First-principles data

crystal & space group & system & functional & remark & result \\
\hline
4H-silicon carbide & - & substitutional indium impurity at the carbon site (In_C), substitutional site 2b, coordination number 4 with Si ligands, mean bond length at the site 1.88 Å & DD-RSH-CAM & this method missed its lab check on levels & luminescence band width at 300 K for capture of a hole by the defect with charge -1 0.39 eV \\
monoclinic ZrO2 & P21/c & interstitial Mg & HSE06 & a lower state may be missing; a charge may not be stable; this method missed its lab check on levels & luminescence band width at 300 K for capture of a hole by the defect with charge +1 0.64 eV \\